A Rh-for-Ta substitution in TaB2 (space group P-3m1, No. 164) (1 in 18) was studied in r²SCAN, where its ΔE_sub equals 1.53 eV.
Mg4CuZn (space group I422, No. 97) was studied in r2SCAN+D3(BJ), where its cell volume per atom equals 18.0 Å^3/atom.
A neutral Ag antisite on the Sc site (14-fold site) in Sc4Pd2AgGa (space group R-3m, No. 166) (32-atom cell) was studied in GGA-PBEsol, where its density of states N(E) averaged over approximately E_F ± 0.4 eV equals 0.692 states/eV per atom.
Within GGA-PBEsol, ordered Sr0.5Ca0.5InAlTe0.5Se3.5 (space group P1, No. 1) (remark: doubtful) is found to have a directionally averaged hole effective mass (harmonic mean) of 0.691 m_0.